Computed values

* Pd1 Si1 W1 in Pnma, (001) surface, 11.2 Å film: GGA-PBE E_surf 1.71 J/m^2
* N5 Ti2 V1 Zr2 in Imm2: DFT-LDA (remark: doubtful: it includes the strain energy of another functional's geometry) enthalpy of formation -2.02 eV/atom